First-principles data

a free-standing (0001) film of 7 cation layers cut from wurtzite (P63mc) GaN, 2×2 cell, with 3 × (OH⁻ added on the positive face and H⁺ added on the negative face), doped with 1 Sc for Ga per 35 Å² cell, dopants in the outermost cation layer at the polarization's negative face
functional: LDA on r2SCAN+rVV10 geometries
remark: the same calculation in r2SCAN+rVV10 missed its lab check
energy of segregation from the centre of the film (negative if favourable): 0.062 eV per Sc